* AuSc4Zn3 (No. 123): r²SCAN width of the photon-energy range with hyperbolic dispersion 0.00 eV, average imaginary part of the interband relative permittivity (800–2500 nm) 21
* BaPd2Sn5 (No. 71): r²SCAN width of the photon-energy range with hyperbolic dispersion 0.00 eV, average imaginary part of the interband relative permittivity (800–2500 nm) 45
* Sc3Ni3Si (C2/m): r²SCAN width of the photon-energy range with hyperbolic dispersion 0.00 eV, average imaginary part of the interband relative permittivity (800–2500 nm) 39
* CuSc2Zn2 (No. 12): r²SCAN width of the photon-energy range with hyperbolic dispersion 0.00 eV, average imaginary part of the interband relative permittivity (800–2500 nm) 44